Calculated properties

a Si dangling bond (backed by two Si and one O) with added F near the interface of HfO2/nitrided SiO2 on Si(001), 0.4 Å into the Si from interface 1, the upper (001) face of Si against SiO2
functional: HSE06
remark: one site in one model; the site was built around H, so may be tight; a lower structure may be missing; not checked against measurements
binding energy (positive if bound) relative to interstitial F 6.5 Å into the Si (Fermi level at the VBM of Si): 2.53 eV
binding energy (positive if bound) relative to interstitial F 6.5 Å into the Si (Fermi level at mid-gap of Si): 3.38 eV
binding energy (positive if bound) relative to interstitial F 6.5 Å into the Si (Fermi level at the CBM of Si): 3.41 eV